Computed values

Within RPBE//rev-vdW-DF2, the reaction Al(Me-amd)* → Al* + Me-amd* on Ru(10-15) (Me-amd: N,N'-dimethylacetamidinate) (remark: this method puts whole depositions too far uphill) is found to have an energy change of the surface reaction, each species adsorbed on its own of -0.31 eV. the reaction MoCl5* → MoCl4* + Cl* on Mo(110) precovered with 10.7 O per nm² (1.12 nm² cell) was studied in rev-vdW-DF2 (remark: this method puts whole depositions too far uphill; the layer rearranges into a higher form than its reference, and a lower one may exist; it may split as it lands; a ligand has nearly left the adsorbed molecule; the layer has a lower arrangement that the search missed), where its energy change of the surface reaction, each species adsorbed on its own equals -1.71 eV.